DFT results

Li₃Ce₄O₄S₄ [I-42m], (105) surface / DFT (r2SCAN) (remark: may be polar) / surface energy σ 0.84 J/m2
Y₂ScRu [Pnma], (111) surface / DFT (r2SCAN) / surface energy σ 1.22 J/m2
HfNi₂Al₅ [I4/mmm], (001) surface, spin polarisation off / DFT (r2SCAN) / surface energy σ 2.05 J/m2
La₆CoPb₂ [Fm-3m], (111) surface, spin polarisation off / DFT (r2SCAN) / surface energy σ 0.63 J/m2